(101)-oriented alpha-cristobalite SiO2 with 4.9 Q3 Si-OH surface sites per nm², band of the C-H stretch of CH2 bonded to C and N (the lower in wavenumber of 2 such; one mode per cell) at the reacting site before the step O-Hf(NEtMe)(OH)2* + H2O → O-Hf(OH)3* + HNEtMe (earlier: Hf(NEtMe)4 binds at O-H and loses NEtMe as HNEtMe, then H2O replaces the grafted group's NEtMe with OH, releasing HNEtMe (twice)), simulation cell of 1.6 nm² / DFT (PBEsol) (remark: not checked against measurements) / surface-normal component of the infrared intensity per cell: 74 km/mol
hydroxylated wurtzite ZnO(0001), with 5.6 bridging OH per nm², O atom (in C2H5OZn; bonded to C and Zn, and to Zn of the surface) of the adsorbed product of the step O-ZnEt* + H2O2 → O-Zn(OEt)* + H2O (earlier: ZnEt2 binds at O-H and loses Et as C2H6), coverage 0.92 per nm² / r2SCAN ΔSCF on r2SCAN+rVV10 geometries (remark: its lab check passed, but had no case like this; the slab has an unscreened polarization field; the slab's own field lowers the top's lines by roughly 0.2 eV against the substrate's; the product may have lower forms) / O 1s binding energy (referenced to the vacuum level of the adsorbate-free surface, calibrated to one measured line): 534.16 eV / ΔEB(O 1s) relative to the substrate line: 0.89 eV / O 1s CLS in the initial-state approximation, relative to the substrate peak: 0.04 eV
gaseous Hguan, name: N,N'-diisopropyl-N'',N''-dimethylguanidine / binary-encounter-Bethe (BEB) theory on G0W0 levels//ωB97X-D3(BJ) (remark: this method missed its lab check) / σ_max (total electron-impact ionization): 33.1 Å²
Mg at the Σ7 (321)[-111] symmetric tilt grain boundary in fcc Rh, one solute atom per 0.81 nm² / RPBE (remark: only its sign in r2SCAN was checked against measurements) / Rice-Wang change in work of separation per solute atom, solute at its most stable site on either fracture surface (negative if embrittling): -0.78 eV
gaseous GeCl2I2 / ωB97X-D3(BJ) / molecular dipole moment: 1.12 D
an N dangling bond (backed by two Si) with S in place of the N near the interface of Si3N4 on the polar faces of GaN, 2.7 Å into the amorphous Si3N4 from interface 1, the Ga face, (0001), of GaN against Si3N4 / HISS (remark: one site in one model; a metastable level in HSE06; the same calculation in HSE06 missed its lab check) / E(+2/+1) − EV, with EV of GaN: 1.76 eV
Si(111):H (one H per top Si atom) after exchange of 7.8 H per nm² for F, one impact of a neutral 50 eV Ar atom, perpendicular incidence, target point 0.1 Å from the highest Si, line 0.10 Å from F lying 1.6 Å above the top and 0.10 Å from Si lying at the top, substrate at 0 K, snapshot at the projectile's force maximum / r2SCAN molecular dynamics (remark: one trajectory, not a mean) / force acting on the projectile: 51.4 eV/Å / distance between the projectile and the nearest F atom: 1.27 Å / projectile's kinetic energy: 15.98 eV
one Ni adatom on the Cu(100) surface biaxially compressed by 3% / transition-state theory on r2SCAN+rVV10 (remark: not checked against measurements; the prefactor is assumed, and may be tenfold off) / single-path rate of place exchange between adatom and surface atom at 25 °C: 1.1e-05 s⁻¹ / single-path rate of place exchange between adatom and surface atom at 100 °C: 0.036 s⁻¹ / single-path rate of place exchange between adatom and surface atom at 250 °C: 360 s⁻¹ / single-path rate of place exchange between adatom and surface atom at 400 °C: 60000 s⁻¹